We ran LAK on r2SCAN geometries on an In atom (bonded to 5 O; 2.50 Å from the defect) at an O vacancy holding one H (charge +1; as H on metal; the missing O was bonded to 3 In; nearest metals In at 2.1 Å, In at 2.2 Å, In at 2.5 Å, Zn at 3.1 Å and Zn at 3.1 Å) in amorphous In-Zn oxide (In:Zn = 2:1) (remark: such values missed their lab check, which had only other elements; a learned potential made the glass) and found that its quadrupole coupling C_Q of ¹¹⁵In is 202 MHz.

We ran r2SCAN with semicore states on an In atom (bonded to 5 O at 2.04 to 2.23 Å) in amorphous In-Zn oxide (In:Zn = 5:1) (defect-free, quenched sample 4) (remark: such values missed their lab check, which had only other elements; a learned potential made the glass; the sign means little, as η is near 1) and found that its quadrupole coupling C_Q of ¹¹⁵In is -346 MHz.

When an In atom (bonded to 6 O; 3.30 Å from the defect) at interstitial H (charge -1; as H on metal; nearest metals In at 1.8 Å, In at 2.0 Å, In at 2.9 Å, In at 3.1 Å and In at 3.1 Å) in amorphous In2O3 (a-In2O3) is calculated with LAK on r2SCAN geometries (remark: such values missed their lab check, which had only other elements; a learned potential made the glass; usually not the lowest form at this charge; includes a lasting rearrangement of the glass), the quadrupole coupling C_Q of ¹¹⁵In is 165 MHz.

When an In atom (with a share of the trapped electrons; neighbours O at 2.11, 2.25, 2.40 and 2.42 Å; nearest metal Ga at 2.63 Å; 1.39 Å from the defect) at an O vacancy with one H 3.9 Å away (charge -1; as H on metal; the missing O was bonded to 1 In and 2 Ga; the metals nearest to the vacant site are In at 1.4 Å, Ga at 1.7 Å, Zn at 2.2 Å, Ga at 2.8 Å and Zn at 3.6 Å) in amorphous In-Ga-Zn oxide (In:Ga:Zn = 1:2:1) is calculated with r²SCAN (remark: such values missed their lab check, which had only other elements; a learned potential made the glass; metals trap two of the electrons, and in HSE06 such forms are almost never as stable as charge +1), the quadrupole coupling C_Q of ¹¹⁵In is -486 MHz and the field-gradient asymmetry η is 0.17.

We ran r2SCAN with semicore states on an In atom (bonded to 5 O at 2.12 to 2.22 Å) (the lower in coupling of 2 such) in In-Ga-O in the amorphous phase (In:Ga at. ratio 3:1) (non-defective cell, melt-quench realization 8) (remark: such values missed their lab check, which had only other elements; a learned potential made the glass) and found that its quadrupole coupling C_Q of ¹¹⁵In is -149 MHz.

We ran LAK on r2SCAN geometries on an In atom (bonded to 5 O and 1 H; to 6 O without the defect; 2.00 Å from the defect) at an O vacancy with one H 2.6 Å away (charge -1; as H on metal; the missing O was bonded to 3 In and 1 Ga; the metals nearest to the vacant site are In at 1.7 Å, Ga at 2.2 Å, In at 2.2 Å, Ga at 2.5 Å and Ga at 3.5 Å) in amorphous In-Ga oxide (In:Ga = 2:1) (remark: such values missed their lab check, which had only other elements; a learned potential made the glass; metals trap two of the electrons, and in HSE06 such forms are almost never as stable as charge +1) and found that its quadrupole coupling C_Q of ¹¹⁵In is 258 MHz.

When an In atom (bonded to 5 O and 1 H; to 6 O without the defect; 1.96 Å from the defect) at an O vacancy holding one H (charge +1; as H on metal; the missing O was bonded to 1 In, 2 Ga and 1 Zn; nearest metals Ga at 1.8 Å, In at 2.0 Å, Ga at 2.6 Å, Zn at 3.1 Å and Ga at 3.2 Å) in amorphous In-Ga-Zn oxide (In:Ga:Zn = 3:2:1) is calculated with r²SCAN (remark: such values missed their lab check, which had only other elements; a learned potential made the glass), the quadrupole coupling C_Q of ¹¹⁵In is 194 MHz and the field-gradient asymmetry η is 0.83.

When an In atom (bonded to 5 O; 3.79 Å from the defect) at interstitial H (charge -1; as a hydroxyl; nearest metals Zn at 2.4 Å, Zn at 2.6 Å, Zn at 2.7 Å, Zn at 2.9 Å and Zn at 3.0 Å) in amorphous In-Zn oxide (In:Zn = 1:5) is calculated with LAK on r2SCAN geometries (remark: such values missed their lab check, which had only other elements; a learned potential made the glass; it may ionize in a larger cell; metals trap two of the electrons, and in HSE06 such forms are almost never as stable as charge +1), the quadrupole coupling C_Q of ¹¹⁵In is 251 MHz.

We ran LAK on r2SCAN geometries on an In atom (bonded to 5 O at 2.07 to 2.27 Å) in In-Ga-Zn oxide (amorphous, 10:1:1 metal atomic ratio) (non-defective cell, melt-quench realization 6) (remark: such values missed their lab check, which had only other elements; a learned potential made the glass; the sign means little, as η is near 1) and found that its quadrupole coupling C_Q of ¹¹⁵In is -87 MHz.

When an In atom (bonded to 5 O; to 6 O without the defect; 2.56 Å from the defect) at an O vacancy (charge +2; the missing O was bonded to 2 In and 1 Zn; nearest metals Zn at 2.2 Å, In at 2.6 Å, In at 2.6 Å, Zn at 2.9 Å and In at 3.1 Å) in amorphous In-Ga-Zn oxide (In:Ga:Zn = 3:1:2) is calculated with LAK on r2SCAN geometries (remark: such values missed their lab check, which had only other elements; a learned potential made the glass), the quadrupole coupling C_Q of ¹¹⁵In is -242 MHz.

We ran LAK on r2SCAN geometries on an In atom (bonded to 6 O at 2.09 to 2.34 Å) in amorphous In-Ga-Zn oxide (In:Ga:Zn = 3:1:1) (defect-free, quenched sample 7) (remark: such values missed their lab check, which had only other elements; a learned potential made the glass) and found that its quadrupole coupling C_Q of ¹¹⁵In is -176 MHz.

When an In atom (bonded to 6 O; 3.70 Å from the defect) at interstitial H (charge -1; as H on metal; nearest metals In at 1.8 Å, In at 1.9 Å, Zn at 2.8 Å, Ga at 2.9 Å and Zn at 3.2 Å) in In-Ga-Zn oxide (amorphous, 5:1:3 metal atomic ratio) is calculated with r²SCAN (remark: such values missed their lab check, which had only other elements; a learned potential made the glass; usually not the lowest form at this charge), the quadrupole coupling C_Q of ¹¹⁵In is -150 MHz and the field-gradient asymmetry η is 0.20.

When an In atom (bonded to 6 O; 2.78 Å from the defect) at interstitial H (charge -1; as a hydroxyl; nearest metals In at 2.4 Å, Ga at 2.6 Å, In at 2.8 Å, Ga at 3.1 Å and Ga at 3.3 Å) in In-Ga-O in the amorphous phase (In:Ga at. ratio 1:1) is calculated with r²SCAN (remark: such values missed their lab check, which had only other elements; a learned potential made the glass; metals trap two of the electrons, and in HSE06 such forms are almost never as stable as charge +1), the quadrupole coupling C_Q of ¹¹⁵In is -215 MHz and the field-gradient asymmetry η is 0.55.

When an In atom (bonded to 6 O at 2.11 to 2.63 Å) in amorphous In-Zn oxide (In:Zn = 1:2) (defect-free, quenched sample 3) is calculated with r2SCAN with semicore states (remark: such values missed their lab check, which had only other elements; a learned potential made the glass), the quadrupole coupling C_Q of ¹¹⁵In is 225 MHz.

When an In atom (bonded to 5 O; to 6 O without the defect; 2.56 Å from the defect) at an O vacancy holding two H (charge +2; as one H on metal and a hydroxyl; the missing O was bonded to 3 In and 1 Zn; nearest metals In at 2.1 Å, In at 2.1 Å, Zn at 2.5 Å, In at 2.6 Å and Zn at 3.2 Å) in In-Ga-Zn oxide (amorphous, 2:1:3 metal atomic ratio) is calculated with HSE06 on r2SCAN geometries (remark: such values missed their lab check, which had only other elements; a learned potential made the glass), the quadrupole coupling C_Q of ¹¹⁵In is -288 MHz.

We ran LAK on r2SCAN geometries on an In atom (with a share of the trapped electrons; neighbours O at 2.15, 2.18, 2.20, 2.27 and 2.31 Å; nearest metal Zn at 2.62 Å; 2.53 Å from the defect) at interstitial H (charge -1; as a hydroxyl; nearest metals Ga at 2.4 Å, In at 2.5 Å, Ga at 2.5 Å, Zn at 2.6 Å and Zn at 2.6 Å) in In-Ga-Zn oxide (amorphous, 5:1:6 metal atomic ratio) (remark: such values missed their lab check, which had only other elements; a learned potential made the glass; it may ionize in a larger cell; metals trap two of the electrons, and in HSE06 such forms are almost never as stable as charge +1; includes a lasting rearrangement of the glass) and found that its quadrupole coupling C_Q of ¹¹⁵In is -173 MHz and its field-gradient asymmetry η is 0.42.

When an In atom (bonded to 4 O and 1 H; to 5 O without the defect; 2.12 Å from the defect) at an O vacancy with two H 3.5 and 4.1 Å away (charge 0; as two H on metals; the missing O was bonded to 1 In and 2 Ga; the metals nearest to the vacant site are Ga at 2.0 Å, In at 2.0 Å, Ga at 2.3 Å, In at 3.0 Å and In at 3.5 Å) in amorphous In-Ga oxide (In:Ga = 1:2) is calculated with LAK on r2SCAN geometries (remark: such values missed their lab check, which had only other elements; a learned potential made the glass; the sign means little, as η is near 1), the quadrupole coupling C_Q of ¹¹⁵In is -229 MHz.

When an In atom (bonded to 6 O at 2.07 to 2.61 Å) in amorphous In-Ga-Zn oxide (In:Ga:Zn = 4:1:1) (defect-free, quenched sample 6) is calculated with LAK on r2SCAN geometries (remark: such values missed their lab check, which had only other elements; a learned potential made the glass), the quadrupole coupling C_Q of ¹¹⁵In is -355 MHz.

When an In atom (bonded to 5 O and 1 H; to 5 O without the defect; 2.19 Å from the defect) at interstitial H (charge -1; as H on metal; nearest metals Ga at 1.5 Å, In at 2.2 Å, Ga at 2.7 Å, Ga at 3.1 Å and Ga at 3.2 Å) in amorphous In-Ga oxide (In:Ga = 1:5) is calculated with r²SCAN (remark: such values missed their lab check, which had only other elements; a learned potential made the glass; usually not the lowest form at this charge), the quadrupole coupling C_Q of ¹¹⁵In is -224 MHz and the field-gradient asymmetry η is 0.80.

We ran HSE06 on r2SCAN geometries on an In atom (bonded to 5 O; 2.74 Å from the defect) at an O vacancy holding two H (charge +2; as one H on metal and a hydroxyl; the missing O was bonded to 1 In, 1 Ga and 2 Zn; nearest metals Ga at 1.9 Å, Zn at 2.0 Å, In at 2.6 Å, Ga at 3.3 Å and Zn at 3.5 Å) in In-Ga-Zn oxide (amorphous, 1:1:4 metal atomic ratio) (remark: such values missed their lab check, which had only other elements; a learned potential made the glass; the structure isn't a minimum in HSE06) and found that its quadrupole coupling C_Q of ¹¹⁵In is 290 MHz.

When an In atom (bonded to 5 O at 2.04 to 2.14 Å) in In-Ga-Zn oxide (amorphous, 2:3:1 metal atomic ratio) (non-defective cell, melt-quench realization 5) is calculated with LAK on r2SCAN geometries (remark: such values missed their lab check, which had only other elements; a learned potential made the glass), the quadrupole coupling C_Q of ¹¹⁵In is 179 MHz.

When an In atom (bonded to 6 O; 4.00 Å from the defect) at an O vacancy holding two H (charge 0; as two H on metals; the missing O was bonded to 3 In and 1 Zn; nearest metals In at 1.7 Å, Zn at 2.3 Å, In at 2.4 Å, In at 2.7 Å and In at 3.6 Å) in amorphous In-Zn oxide (In:Zn = 1:3) is calculated with LAK on r2SCAN geometries (remark: such values missed their lab check, which had only other elements; a learned potential made the glass), the quadrupole coupling C_Q of ¹¹⁵In is 91 MHz.